DFT results

interstitial Ir in amorphous MgSiO₃, q = -1, E_F = E_g/2 above the VBM, average of the lowest-energy sites of all cells | r2SCAN (remark: not checked against measurements; a learned potential made the glass) | solution energy (against bulk Ir) 4.41 eV | solution energy (against a free Ir atom) -2.69 eV
amorphous CaMgSi2O6, one Ar atom, at one cell's lowest site, centred 2.84 Å from the nearest atom of the undisturbed glass, closest contact Ar to O 2.93 Å | r2SCAN on r2SCAN+rVV10 geometries (remark: not checked against measurements; a learned potential made the glass) | solution energy (from the free gas, negative if bound) 0.05 eV